First-principles data

wurtzite GaN alloyed with Sr and Sn at 25% and 25% of the cation sites, respectively, fully relaxed, single Ga<sub>24</sub>Sr<sub>12</sub>Sn<sub>12</sub>N<sub>48</sub> SQS | LDA (remark: not checked against measurements) | lattice constant a: 3.434 Å | lattice constant c: 5.455 Å
non-crystalline In-Zn oxide of metal composition In:Zn = 1:3, Zn atom (bonded to 4 O; 2.36 Å from the defect) at interstitial H (charge +1; as a hydroxyl; nearest metals Zn at 2.4 Å, Zn at 2.5 Å, Zn at 2.5 Å, Zn at 2.5 Å and In at 2.6 Å) | r²SCAN (remark: such values missed their lab check; a learned potential made the glass) | quadrupole coupling C_Q of ⁶⁷Zn: -25.2 MHz | field-gradient asymmetry η: 0.54
otherwise H-covered Si(001)-2×1 with rebonded SB steps, reaction SiH2Cl2(g) → SiH2Cl* + Cl* (dissociative adsorption) at the two atoms of the upper terrace's last dimer (bare Si and bare Si), 4.73 nm² cell | transition-state theory on HSE06-D3(BJ)//r2SCAN+rVV10 (remark: r2SCAN+rVV10 missed its lab check on barriers) | log10 of the rate constant of crossing the barrier in s⁻¹ (from the adsorbed state, 800 °C): 11.3 | log10 of the rate constant of crossing the barrier in s⁻¹ (from the adsorbed state, 1000 °C): 11.4
polar o-HfO<sub>2</sub> (Pca2_1) with a cation sublattice that is 12.5% V and 3.12% vacant, the vacancies compensating the V, fully relaxed, one Hf<sub>27</sub>V<sub>4</sub>O<sub>64</sub> special quasirandom structure (SQS), single-domain, x_1 along the long axis and x_3 along P, with P referenced to fluorite | LDA (remark: not checked against measurements) | elastic constant C44: 73 GPa | elastic constant C55: 56 GPa | elastic constant C66: 99 GPa